Computed values

## monoclinic (P21/c) HfO2 with Sc on 6.25% of the cation sites and P on 6.25% of the cation sites, stress-free, one quasi-random Hf28Sc2P2O64 cell
DFT-LDA results
remark: not checked against measurements
energy relative to the polar orthorhombic Pca2_1 phase: -55.4 meV per formula unit

## H-passivated diamond(110), reaction SiH3(g) + H* → SiH4(g) (abstraction by a radical) at a surface C atom, slab model with a 1.07 nm² lateral cell
transition-state theory on HSE06-D3(BJ)//r²SCAN+rVV10 results
remark: r2SCAN+rVV10 missed its lab check on barriers
log10(rate/s⁻¹) per free site from the gas at 1 Torr, 700 °C: 2.9
log10(rate/s⁻¹) per free site from the gas at 1 Torr, 900 °C: 3.3
log10(rate/s⁻¹) per free site from the gas at 1 Torr, 1100 °C: 3.6

## amorphous oxide of In and Zn in the atomic ratio 5:1, O atom (bonded to 3 In and 1 Zn; 3.41 Å from the defect) at an O vacancy with one H 2.1 Å away (charge -1; as H on metal; the missing O was bonded to 3 In; the metals nearest to the vacant site are In at 1.7 Å, In at 1.8 Å, In at 2.2 Å, In at 3.6 Å and In at 3.9 Å)
LAK on r²SCAN geometries results
remark: such values missed their lab check; a learned potential made the glass; the structure isn't a minimum in HSE06; metals trap two of the electrons, and in HSE06 such forms are almost never as stable as charge +1; the sign means little, as η is near 1
¹⁷O quadrupole coupling C_Q (eQV_zz/h): 3.10 MHz

## interstitial Ag in amorphous LaAlO3, charge state 0, averaged over the lowest-energy site in each cell
HSE06 on r²SCAN geometries results
remark: not checked against measurements; a learned potential made the glass
incorporation energy relative to an isolated Ag atom: 0.33 eV

## cluster of 6 Ni atoms on pristine, unpassivated wurtzite ZnO(10-10), prior to any reaction with the substrate
r²SCAN+rVV10 results
remark: this method missed its lab check
energy change on going from the flat-lying to the heaped or upright form: 0.14 eV

## interface between Si2N2O and Si(001), Si dangling bond (backed by three Si, a centre of the Pb family) with N in place of the Si near the interface, Si side of interface 1, d = 0.9 Å
HSE results
remark: one site in one model; one charge is only metastable; a nearby site is lower; a lower state of another sort isn't counted; this method missed its lab check
Fermi energy relative to the Si VBM at which charge states +1 and 0 are equally stable: -0.35 eV

## gas-phase ion-pair formation e⁻ + VEt3(OH) → VEt3⁺ (rearranged) + OH⁻ + e⁻
PBE0-D3(BJ)//ωB97X-D3(BJ) results
remark: not checked against measurements
thermochemical threshold at 0 K: 8.88 eV

## Si0.5Ge0.5(100) surface with OH on the dimer Si and H on the dimer Ge, in a zigzag pattern along each row, band of the Si-O stretch of OH bonded to Si (mixed with the bend of OH bonded to Si; motion of the slab's own bonds; the higher in wavenumber of 2 such; 3 modes per cell), computational cell 1.2 nm² in area
r²SCAN+rVV10 results
remark: not checked against measurements; one random arrangement of the alloy
I_IR per cell (E ⊥ surface): 5.5 km/mol

## interstitial-type F defect near the boundary of non-crystalline Al2O3 on non-crystalline InGaZn4O7, 0.1 Å from interface 1 in a-Al2O3, coordinated by 1 Al and 1 Zn in the +1 charge state and by 2 Al in the -1 charge state
HSE results
remark: one site in one model; includes a wider rearrangement of the stack; involves a charge at which the stack's own anions bond to each other; the defect moves or rebonds away from this site; not converged with the cell's size; this method missed its lab check
effective correlation energy U_eff at charge state 0: -0.33 eV

## a Zn vacancy with added 2 H near the interface of amorphous Al2O3 on ZnO(11-20), 2.3 Å into the ZnO from interface 1
HSE results
remark: one site in one model; the defect moves or rebonds away from this site; not checked against measurements
E_B (positive = exothermic binding) from 2 atomic H, same charge +2 on both sides of the reaction: 9.95 eV
E_b relative to 2 isolated H atoms (E_b > 0 if bound), E_F at the valence band maximum of ZnO: 9.95 eV

## α-cristobalite SiO2(101) slab bearing 4.9 single silanols (≡Si-OH) per square nanometer of surface, band of the bend of CH bonded to two C and Hf (mixed with the C-C stretch of CH bonded to two C and Hf; the highest in wavenumber of 6 such; 4 modes per cell) at the reacting site before the step O-Hf(C5H5)2Cl* + H2O → O-Hf(C5H5)2(OH)* + HCl (earlier: HfCp2Cl2 binds at O-H and loses Cl as HCl), computational cell 1.6 nm² in area
GGA-PBEsol results
remark: not checked against measurements; rough, from few k-points
absolute IR intensity A per cell (E ∥ surface, both directions summed): 17 km/mol

## α-Al2O3 (space group R-3c), Ga–Ge defect pair (GaAl–GeAl), charge -1, atom: Ga with 6 O at 1.95 to 2.00 Å, part of the defect
PBEsol ΔSCF on r²SCAN geometries results
remark: such values missed their lab check, which had only other elements
Ga 2p core-level shift with respect to Ga_Al in the 0 charge state: -0.69 eV

## Si(100)-(2×1), with one H on each dimer atom, reaction Si-H* + MnCp2 → Si-Mn(C5H5)* + CpH (ligand exchange on a hydrogen-ended surface), 1.18 nm² cell
rev-vdW-DF2//r²SCAN+rVV10 results
remark: not checked against measurements; the path was followed in a higher electronic state
E(adsorbed products) − E(separated reactants), before desorption: -1.11 eV
energy needed to release the adsorbed product into the gas phase: 1.22 eV

## GaSb, Cu on the Ga site (CuGa), total spin moment of 1 μB in the -1 charge state and 0 μB in the -2 charge state
HSE results
remark: depends on the cell's size; such values missed their lab check
emission FWHM at 0 K for electron capture in charge state -1: 0.06 eV
FWHM at 0 K of the luminescence from hole capture by a centre of charge -2: 0.05 eV

## InP, S–H defect pair (S_P–H_i), charge 0, C3v symmetry, local vibrational mode: the 2nd highest of 4 found about its light atoms, a bend or wag of H across its bond to In, 2-fold degenerate
RPBE at r²SCAN's lattice results
remark: the structure may be metastable in r2SCAN
harmonic mode frequency ω (64-site supercell, Brillouin zone sampled at one point): 705 cm⁻¹

## GaN, Mo at an interstitial site (Mo_i), charge +2, spin 1, about Cs symmetry, nucleus: N with 4 Ga at 1.99 to 2.06 Å and 1 Mo at 2.25 Å, 2.25 Å from the atom with the most spin, mean of 2 alike
HSE results
isotropic part of the nitrogen-14 hyperfine tensor: 1.65 MHz
¹⁴N anisotropic hyperfine constant b (A∥ = a + 2b): 1.28 MHz
C_Q(¹⁴N): -0.61 MHz
quadrupole asymmetry parameter: 0.49
Voronoi atomic spin population ρ: 0.058 electrons
atomic s spin population ρ_s (PAW sphere): 0.002 electrons

## gaseous Y(NHMe)3, name: tris(methylamido)yttrium
binary-encounter-Bethe (BEB) theory on Hartree-Fock orbitals with an ωB97M-V threshold results
remark: not checked against measurements
electron-impact total ionization cross section (TICS) at 8 eV: 0.0187 Å²
electron-impact total ionization cross section (TICS) at 10 eV: 0.682 Å²
electron-impact total ionization cross section (TICS) at 12 eV: 1.73 Å²
electron-impact total ionization cross section (TICS) at 15 eV: 3.78 Å²
electron-impact total ionization cross section (TICS) at 20 eV: 8.17 Å²
electron-impact total ionization cross section (TICS) at 30 eV: 14.2 Å²

## reaction EtCpH* → (EtCp)* + H* on Al/Ru-terminated RuAl(110), EtCpH: 1-ethylcyclopentadiene
rev-vdW-DF2 results
remark: not checked against measurements
reaction energy for separately adsorbed reactants and products: -0.39 eV

## gas-phase dissociative ionization e⁻ + MgCpPh → MgPh⁺ + Cp + 2 e⁻
ωB97M-V//ωB97X-D3(BJ) results
remark: not checked against measurements
thermochemical threshold at 0 K: 10.18 eV

## amorphous Ga2O3, Ga atom (bonded to 5 O; 3.49 Å from the defect) at interstitial H (charge +1; as a hydroxyl; nearest metals Ga at 2.5 Å, Ga at 2.5 Å, Ga at 2.7 Å, Ga at 2.9 Å and Ga at 3.1 Å)
HSE06 on r²SCAN geometries results
remark: such values missed their lab check; a learned potential made the glass; the sign means little, as η is near 1
⁷¹Ga quadrupole coupling constant (C_Q): 19.7 MHz

## B2H6 on Ta-ended bare θ-TaN(0001), coverage 1.12 per nm², reacted: split into BH (on Ta), 3 × H (on Ta) and BH2 (on Ta), 5 B-H bonds opened
RPBE results
remark: the surface is metastable, as it has a lower form
shortest B-Ta bond length between adsorbate and surface: 2.17 Å

## amorphous phase of InGaZnO4 (270 K/ps quench), O atom (bonded to 1 In and 2 Ga; 3.46 Å from the defect) at interstitial H (charge +1; as a hydroxyl; nearest metals Zn at 2.3 Å, Zn at 2.5 Å, Ga at 2.7 Å, Ga at 3.0 Å and In at 3.0 Å)
HSE06 on r²SCAN geometries results
remark: such values missed their lab check; a learned potential made the glass
¹⁷O quadrupole coupling C_Q (eQV_zz/h): 5.17 MHz

## bare Co(0001) slab, surface Co atom (bonded to 9 Co, and to N of the adsorbate; 0.2 Å above the adsorbate-free surface's top heavy atom) beside intact adsorbed N2, coverage = 1.19/nm2
r²SCAN ΔSCF on r²SCAN+rVV10 geometries results
remark: its calibration, in a metal, may not carry over; about the mean of a spin-split line
Co 2p3/2 BE (vs. E_F, one-point calibration to experiment): 778.45 eV

## the reaction CH3CH(CH3)OH* → CH3CH(CH3)O* + H* on Mo(110) precovered with 2.3 (Cp) per nm², 1.75 nm² cell
harmonic transition-state theory on r²SCAN+rVV10//rev-vdW-DF2 results
remark: the same calculation in rev-vdW-DF2 missed its lab check on clean surfaces' barriers; may be too fast, as any rise to the separated fragments isn't counted
lg(k_fwd/s⁻¹) at 200 °C: 11.6
lg(k_fwd/s⁻¹) at 300 °C: 11.9
lg(k_fwd/s⁻¹) at 400 °C: 12.0

## wurtzite AlN with 25% Zn and 25% Sn on the cation sublattice, zero stress, one Al24Zn12Sn12N48 special quasirandom structure (SQS)
HSE06 on r²SCAN+rVV10 geometries results
remark: this method missed its lab check
calculated band-gap energy (counting any defect levels): 1.74 eV

## Ru in place of one Ni atom 1.4 Å below the Al-terminated NiAl(100) surface
RPBE on rescaled rev-vdW-DF2 geometries results
remark: the same calculation in rev-vdW-DF2 missed its lab check on pure metals; the clean slab may be magnetic
E_sub (Ru from Ru(s), Ni to FM Ni(s)): -0.29 eV

## Hf0.5Zr0.5O2 (polar orthorhombic, No. 29) doped with Y and P on 6.25% and 6.25% of the cation sites respectively, σ = 0, Hf14Zr14Y2P2O64 SQS (one configuration), monodomain, direction 1 = longest axis, direction 3 = +P defined from the fluorite structure
DFT-LDA results
remark: not checked against measurements
piezoelectric charge constant d31: 0.0 pm/V
piezoelectric charge constant d32: -3.7 pm/V
piezoelectric charge constant d15: 1.9 pm/V
piezoelectric charge constant d24: 11.6 pm/V

## ZrPbO3 (space group Pbam), Mo on the Zr site (MoZr), μ_i = μ_i(pure element) for every species
HSE results
remark: a hybrid suits this metal reservoir poorly; not checked against measurements
defect formation energy ΔH_D,q (q = -3, E_F = E_V): 15.42 eV

## OH-terminated m-ZrO2(-111) (4.5 bridging OH nm⁻²), surface O atom (bonded to H and Zr, and to Zn of the adsorbate; 0.4 Å above the adsorbate-free surface's top heavy atom) beside intact adsorbed ZnEt2, coverage = 0.75/nm2
r²SCAN+rVV10 results
remark: a bond of the surface opens
O–H bond length: 0.96 Å
O–Zr bond length: 2.10 Å
O–Zn bond length to the adsorbate: 2.14 Å

## amorphous In-Ga-Zn-O (In:Ga:Zn = 1:3:6), O atom (bonded to 1 In and 3 Zn; 2.87 Å from the defect) at an O vacancy (charge +2; the missing O was bonded to 2 Ga and 1 Zn; nearest metals Ga at 2.0 Å, Zn at 2.5 Å, Zn at 3.1 Å, Ga at 3.2 Å and Zn at 3.4 Å)
LAK on r²SCAN geometries results
remark: such values missed their lab check; a learned potential made the glass; includes a lasting rearrangement of the glass
¹⁷O quadrupole coupling C_Q (eQV_zz/h): -1.74 MHz

## crystalline Sc(acac)3, molecular crystal, space group Pbca, 8 formula units per primitive cell, hypothetical packing copied from the V analogue
r²SCAN+rVV10//rev-vdW-DF2 results
remark: the same calculation in rev-vdW-DF2 missed its lab check on differences between like compounds; melting and decomposition are ignored
log₁₀(P_sat/Pa) at 25 °C: -5.5
log₁₀(P_sat/Pa) at 75 °C: -1.9
log₁₀(P_sat/Pa) at 125 °C: 0.8
log₁₀(P_sat/Pa) at 175 °C: 2.9

## the reaction SiCl* → Cl* + Si* on Si-terminated tetragonal WSi2(112) precovered with 12.1 O per nm², 1.24 nm² cell
rev-vdW-DF2 results
remark: the barrier may be far too high, as the path may not begin at the reactant's lowest pose; the saddle has no imaginary mode on a rigid slab; the surface itself rearranges; the layer rearranges into a higher form than its reference, and a lower one may exist; may include a further rebuilding of the surface
length of the breaking Si-Cl bond in the transition state: 2.21 Å
transition-state net Bader charge of the adsorbate: -0.14 e
ΔE_ZPE‡ for the forward reaction: -0.01 eV